Simulation summary

- ZrCuGe (space group No. 62), (112) surface: r²SCAN workfunction 4.2 eV
- Li₂GeOSe₂ (space group No. 36): r²SCAN mean atomic volume 19 Å^3/atom
- KTa₂Mo₂Si₈N₁₆ (space group No. 38): r²SCAN calculated energy band gap 0.0 eV
- La₂SiO₅ (space group No. 36): r²SCAN mean atomic volume 15 Å^3/atom
- InRe₃N₆ (space group No. 182), elements: metals: r²SCAN lowest E_f (antisite pair) 6.63 eV
- KAlSi2S6 (space group I4/mcm): r2SCAN+rVV10 area-weighted mean surface energy from the Wulff construction 0.24 J m⁻², largest {hkl} Wulff area fraction 66 %, flatness of the equilibrium crystal habit 1, elongation of the equilibrium crystal shape 4.95, degree of sphericity of the equilibrium crystal habit 0.70, E_form (5 nm NP) -1.018 eV atom⁻¹
- Sr₅CuIr₄O₁₈ (space group No. 1): HSE06 calculated direct band gap 1.99 eV
- Mg₂RhCuSb₂ (space group No. 122), (101) surface: r2SCAN+rVV10 workfunction 4.2 eV
- IrAsSe (space group Pmn21): G0W0@r2SCAN (with r2SCAN's spin-orbit coupling added) calculated direct QP gap (G₀W₀+SOC) 1.76 eV, calculated difference between the direct and fundamental band gaps (G0W0+SOC) 0.72 eV
- Ti₆TlB₁₁ (space group No. 65): r²SCAN mean atomic volume 10 Å^3/atom
- NaLi₂SF (space group No. 156): r2SCAN+rVV10 ρ_calc 2.01 g/cm3, E_hull (compound itself excluded from the hull) 220 meV atom⁻¹, E_coh 3.57 eV atom⁻¹
- Ni₂Au₃Zn₂Ga (space group No. 129): r²SCAN bulk modulus B 152 GPa